With HSE06 hybrid DFT, we obtain for AgFeCr4Se8 (space group F-43m) a calculated minimum direct band gap of 1.33 eV.

With r2SCAN+rVV10 shifted to the HSE06 gap, we obtain for C6H5N2Cl (space group P-1, #2) an energy at which direct absorption first reaches 1 per micrometre of 3.54 eV, a calculated optical absorption onset relative to Eg of 0.03 eV, an energy at which direct absorption first reaches 10 per micrometre of 3.58 eV, a linear absorption coefficient (direct transitions, 589 nm) of 0.00 per μm and an ideal PCE at 0.5 μm absorber thickness (direct transitions only) of 1.1 %.

With r2SCAN meta-GGA, we obtain for Pd5AuH4 (palladium gold hydride) (space group C2/m, #12) an absorptive part of the interband relative permittivity at 3 eV of 8.6 and an absorptive part of the interband relative permittivity at 5 eV of 4.2.

With r2SCAN meta-GGA, we obtain for Ag2CuSbS4 (space group I-42m, #121) a CIELAB lightness of 52, an a* value of 2, a yellowness (b*) of -9 and a chroma (C*ab) of 9.

Calculations on CaMgS2 (space group Cmcm) with r2SCAN meta-GGA yield an absolute value of the nuclear quadrupole coupling constant of magnesium of 7.40 MHz and a position of the highest-frequency peak in the magnesium NQR spectrum of 2.22 MHz.

Calculations on (NH4)2MnCl4·2H2O (space group I-42m) with r2SCAN+U+rVV10 yield a formation energy from the elements of -0.94 eV atom⁻¹.

With r2SCAN+rVV10, we obtain for Sc2SnSe4 (scandium tin selenide) (space group C2/m, #12) a principal component of the electric field gradient at the scandium site of -0.45 ×10²¹ V/m², an asymmetry parameter η of the Sc EFG tensor of 0.61, an absolute value of the nuclear quadrupole coupling constant of scandium of 2.38 MHz, a position of the highest-frequency peak in the scandium NQR spectrum of 0.489 MHz, a principal component of the electric field gradient at the tin site of -3.21 ×10²¹ V/m² and an asymmetry parameter η of the Sn EFG tensor of 0.34.

With r2SCAN+rVV10, we obtain for orthorhombic cesium tetraiodocadmate (space group Pnma, #62) a NN Cd–I separation of 2.77 Å and a NN Cs–I separation of 3.82 Å.

Calculations on Sc3BO6 (space group Cmc2_1, #36) with r2SCAN meta-GGA yield a NN B–O separation of 1.49 Å and a NN Sc–O separation of 2.01 Å.

Calculations on the Ba-Ag-Bi compound BaAg6Bi2 (space group P4/mmm, #123) with r2SCAN+rVV10 yield a density of states at the Fermi level with spin-orbit coupling of 0.29 per eV per atom.

Calculations on K2Zn3Cl8 (potassium zinc chloride) (space group C2/m, #12) with r2SCAN+rVV10 shifted to the HSE06 gap yield an energy at which direct absorption first reaches 1 per micrometre of 5.78 eV, a calculated optical absorption onset relative to Eg of 0.09 eV, an energy at which direct absorption first reaches 10 per micrometre of 6.49 eV, a linear absorption coefficient (direct transitions, 589 nm) of 0.00 per μm and an ideal PCE at 0.5 μm absorber thickness (direct transitions only) of 0.0 %.

With r2SCAN with spin–orbit coupling, we obtain for KAuCl2 (potassium gold chloride) (space group R-3m, #166) a valence-band spin-splitting energy of 0.00 meV, a linear spin-splitting coefficient for holes of 0.00 eV Å, a CB spin splitting of 0.00 meV and a linear spin-splitting coefficient of the conduction band of 0.00 eV Å.

Calculations on Fr2CoMnS4 (francium cobalt manganese sulfide) (space group Fddd, #70) with r2SCAN with spin–orbit coupling yield a Fr orbital moment for magnetization along the b axis of 0.002 μ_B, a Co orbital moment for magnetization along the b axis of 0.063 μ_B, a Mn orbital moment for magnetization along the b axis of 0.013 μ_B, a Fr orbital magnetic moment (spin quantization axis along a) of 0.002 μ_B, a Co orbital magnetic moment (spin quantization axis along a) of 0.070 μ_B and a Mn orbital magnetic moment (spin quantization axis along a) of 0.002 μ_B.

Calculations on C15H12O4 (space group P2_1, #4) with r2SCAN+rVV10 yield a hole effective mass along the b axis of 4.3 m0 and an effective hole mass along a direction tilted 2° from the c axis of 5.7 m0.

With r2SCAN meta-GGA, we obtain for Na2Sb2(C2O4)F6 (space group C2/c, #15) a me* (DOS) of 7.8 m0, a CB effective density of states at room temperature of 5.4e+20 per cm³, a gap to the next-higher conduction band of 0.00 eV, a hole effective mass of 3.6 m0, a DOS effective mass m*_DOS (holes) of 5.5 m0 and an effective density of states for holes at room temperature of 3.2e+20 per cm³.

With r2SCAN meta-GGA, we obtain for the Y-Pt-Zn compound YPtZn3 (space group P2_1/m, #11) an absorptive part of the interband relative permittivity at 0.5 eV of 79, an absorptive part of the interband relative permittivity at 0.75 eV of 52, an absorptive part of the interband relative permittivity at 1 eV of 43, an absorptive part of the interband relative permittivity at 1.25 eV of 34, an absorptive part of the interband relative permittivity at 1.5 eV of 26 and an absorptive part of the interband relative permittivity at 2 eV of 22.